| formula | symmetry | method | density of states within about 0.4 eV of the Fermi energy [states/eV per atom] |
|---|---|---|---|
| MgScPt | P21/m, No. 11 | GGA-PBEsol | 0.593 |